Calculated properties

We ran r²SCAN+rVV10 on the reaction Ge-H* + WF6 → Ge-WF5* + HF (ligand exchange on a hydrogen-ended surface) on Ge(100)-(2×1)-H with singly H-terminated dimer atoms (1.28 nm² simulation cell) and found that its length of the new W-Ge bond in the product is 2.60 Å.